Computed values

| Compound | Symmetry | Case | Theory | Remark | Result |
|---|---|---|---|---|---|
| monoclinic HfO2 | P21/c | C on O's site next to La on Hf's site, on the O site with 3 Hf neighbours at a mean 2.08 Å, net spin 2 μB at charge +1 and 1 μB at charge 0, in a metastable form at charge 0 | DD-r2SCAN | it has rearranged away from the named sites; one charge is never the lowest (negative U); such values missed their lab check | 0 K emission peak width (FWHM) for capture of a CBM electron by the +1 charge state 0.46 eV |
| wurtzite zinc monoxide | - | complex of the H interstitial and substitutional Sn on the Zn site, M_tot = 1 μ_B at q = +2, M_tot = 0 μ_B at q = +1 | HISS | one charge is never the lowest (negative U); the pair isn't bound at some charges; such values missed their lab check | 0 K emission peak width (FWHM) for capture of a CBM electron by the +2 charge state 0.45 eV |
| zinc blende Si₀.₅Ge₀.₅ | - | complex of a Si monovacancy and substitutional B on the Si site, chemically ordered alloy, total spin moment of 2 μ_B in the -1 charge state and 1 μ_B in the -2 charge state | r²SCAN | the spin is unsure; the pair isn't bound at some charges; such values missed their lab check | 0 K emission peak width (FWHM) for capture of a CBM electron by the -1 charge state 0.05 eV; photoluminescence linewidth at 0 K for recombination of a valence-band hole with the defect in charge state -2 0.09 eV |
| C | Fd-3m | B on C's site next to a vacancy of C, net spin 0 μB at charge +1 and 1 μB at charge 0 | r²SCAN | such values missed their lab check | 0 K emission peak width (FWHM) for capture of a CBM electron by the +1 charge state 0.22 eV; photoluminescence linewidth at 0 K for recombination of a valence-band hole with the defect in charge state 0 0.22 eV |
| 4H-carborundum | - | substitutional Zn on the Si site, h configuration on the Si sublattice, M(q = -1) = 1 μ_B, M(q = -2) = 0 μ_B | HSE | such values missed their lab check | 0 K emission peak width (FWHM) for capture of a CBM electron by the -1 charge state 0.39 eV; photoluminescence linewidth at 0 K for recombination of a valence-band hole with the defect in charge state -2 0.33 eV |
| α-Al2O3 | R-3c | Te on O's site, net spin 0 μB at charge +2 and 1 μB at charge +1 | HSE | such values missed their lab check | 0 K emission peak width (FWHM) for capture of a CBM electron by the +2 charge state 0.76 eV; photoluminescence linewidth at 0 K for recombination of a valence-band hole with the defect in charge state +1 0.68 eV |
| cubic yttrium(III) oxide | - | substitutional Al on the Y site, Y site surrounded by 6 O atoms averaging 2.28 Å away, m_tot(q = +1) = 1 μB, m_tot(q = 0) = 0 μB | HISS | such values missed their lab check | 0 K emission peak width (FWHM) for capture of a CBM electron by the +1 charge state 0.58 eV |
| wurtzite AlN | P63mc | Pt on Al's site, net spin 3 μB at charge 0 and 2 μB at charge -1 | DD-r2SCAN | such values missed their lab check | 0 K emission peak width (FWHM) for capture of a CBM electron by the 0 charge state 0.44 eV; photoluminescence linewidth at 0 K for recombination of a valence-band hole with the defect in charge state -1 0.44 eV |
| rutile titanium(IV) oxide | P4₂/mnm | substitutional Pt on the Ti site, M_tot = 0 μ_B at q = 0, M_tot = 1 μ_B at q = -1 | HSE | depends on the cell's size; the host also self-traps holes; such values missed their lab check | photoluminescence linewidth at 0 K for recombination of a valence-band hole with the defect in charge state -1 0.49 eV |
| tetragonal hafnium(IV) silicate | I4₁/amd | substitutional Sb on the Hf site, M_tot = 1 μ_B at q = 0, M_tot = 0 μ_B at q = -1 | DD-r2SCAN | one charge is never the lowest (negative U); such values missed their lab check | 0 K emission peak width (FWHM) for capture of a CBM electron by the 0 charge state 0.68 eV; photoluminescence linewidth at 0 K for recombination of a valence-band hole with the defect in charge state -1 0.61 eV |
| A-lanthanum(III) oxide | - | substitutional N on the O site, total magnetic moment 0 μB for q = +7 and 1 μB for q = +6, metastable configuration at q = +6 | DD-r2SCAN | it has rearranged away from the named sites; one charge is never the lowest (negative U); an unsure charge correction; the host also self-traps holes; such values missed their lab check | photoluminescence linewidth at 0 K for recombination of a valence-band hole with the defect in charge state +6 0.41 eV |
| zinc-blende InP | F-43m | Ru on In's site, net spin 0 μB at charge +1 and 1 μB at charge 0 | DD-r2SCAN | such values missed their lab check | 0 K emission peak width (FWHM) for capture of a CBM electron by the +1 charge state 0.14 eV; photoluminescence linewidth at 0 K for recombination of a valence-band hole with the defect in charge state 0 0.14 eV |
| alpha-quartz SiO2 | P3221 | C on O's site next to interstitial Li, net spin 1 μB at charge 0 and 0 μB at charge -1 | DD-r2SCAN | such values missed their lab check | 0 K emission peak width (FWHM) for capture of a CBM electron by the 0 charge state 0.68 eV; photoluminescence linewidth at 0 K for recombination of a valence-band hole with the defect in charge state -1 0.68 eV |
| zinc blende cadmium(II) telluride | F-43m | substitutional Ti on the Cd site, M_tot = 1 μ_B at q = +1, M_tot = 2 μ_B at q = 0 | HSE | such values missed their lab check | 0 K emission peak width (FWHM) for capture of a CBM electron by the +1 charge state 0.15 eV; photoluminescence linewidth at 0 K for recombination of a valence-band hole with the defect in charge state 0 0.15 eV |
| bixbyite indium sesquioxide | Ia-3 | complex of an O monovacancy and substitutional Hf on the In site, In site surrounded by 6 O atoms averaging 2.19 Å away, m_tot(q = +2) = 1 μB, m_tot(q = +1) = 0 μB | HISS | the pair isn't bound at some charges; the host also self-traps holes; such values missed their lab check | photoluminescence linewidth at 0 K for recombination of a valence-band hole with the defect in charge state +1 0.44 eV |
| monoclinic ZrO2 | P21/c | Pd on Zr's site, net spin 1 μB at charge -1 and 0 μB at charge -2, in a metastable form at charge -2 | HISS | a lower electronic state was found; the host also self-traps holes; such values missed their lab check | photoluminescence linewidth at 0 K for recombination of a valence-band hole with the defect in charge state -2 0.55 eV |
| c-elemental silicon | - | complex of the O interstitial and Au on a lattice site, M_tot = 0 μ_B at q = +1, M_tot = 1 μ_B at q = 0 | HSE | such values missed their lab check | 0 K emission peak width (FWHM) for capture of a CBM electron by the +1 charge state 0.11 eV; photoluminescence linewidth at 0 K for recombination of a valence-band hole with the defect in charge state 0 0.10 eV |
| monoclinic gallia | - | complex of a Ga monovacancy and substitutional N on the O site, CN(Ga site) = 4 O at 1.84 Å on average, CN(O site) = 3 Ga at 1.87 Å on average, total moment 1 μ_B in the -1 charge state and 0 μ_B in the -2 charge state, using the metastable structure of the -2 charge state | HISS | one charge is never the lowest (negative U); the host also self-traps holes; such values missed their lab check | photoluminescence linewidth at 0 K for recombination of a valence-band hole with the defect in charge state -2 0.53 eV |
| wurtzite GaN | P63mc | interstitial Ta, net spin 1 μB at charge +2 and 0 μB at charge +1, in a metastable form at charge +2 | HISS | the same atoms are lower as another defect; such values missed their lab check | 0 K emission peak width (FWHM) for capture of a CBM electron by the +2 charge state 0.33 eV; photoluminescence linewidth at 0 K for recombination of a valence-band hole with the defect in charge state +1 0.29 eV |
| β-trisilicon tetranitride | P6₃/m | complex of a N monovacancy and substitutional C on the N site, on N bonded to 3 Si at 1.73 Å on average and N bonded to 3 Si at 1.74 Å on average, magnetization 1 μB per cell at charge -1 and 0 μB per cell at charge -2, not the lowest-energy form at charge -2 | HSE | the pair isn't bound at some charges; such values missed their lab check | 0 K emission peak width (FWHM) for capture of a CBM electron by the -1 charge state 0.53 eV; photoluminescence linewidth at 0 K for recombination of a valence-band hole with the defect in charge state -2 0.56 eV |
| rhombohedral lanthanum aluminum oxide | R-3c | substitutional Co on the Al site, total magnetic moment 0 μB for q = 0 and 1 μB for q = -1, metastable configuration at q = -1 | r²SCAN | a lower electronic state was found; such values missed their lab check | photoluminescence linewidth at 0 K for recombination of a valence-band hole with the defect in charge state -1 0.59 eV |
| Si2N2O | Cmc21 | Ti on Si's site, net spin 2 μB at charge -2 and 1 μB at charge -3, in a metastable form at charge -2 | HSE | one charge is never the lowest (negative U); such values missed their lab check | 0 K emission peak width (FWHM) for capture of a CBM electron by the -2 charge state 0.70 eV; photoluminescence linewidth at 0 K for recombination of a valence-band hole with the defect in charge state -3 0.62 eV |
| cubic calcium difluoride | - | substitutional La on the Ca site, total magnetic moment 1 μB for q = 0 and 0 μB for q = -1, metastable configuration at q = -1 | DD-r2SCAN | a lower electronic state was found; such values missed their lab check | photoluminescence linewidth at 0 K for recombination of a valence-band hole with the defect in charge state -1 0.62 eV |
| ordered Hf₀.₅Zr₀.₅O₂ | Pc | oxygen divacancy, O sites coordinated by 2 Hf + 1 Zr (mean bond 2.11 Å) and by 2 Hf + 2 Zr (mean bond 2.19 Å), magnetic moment 1 μB for q = +3 and 0 μB for q = +2, q = +3 in its metastable geometry | HISS | one charge is never the lowest (negative U); the pair isn't bound at some charges; such values missed their lab check | 0 K emission peak width (FWHM) for capture of a CBM electron by the +3 charge state 0.50 eV |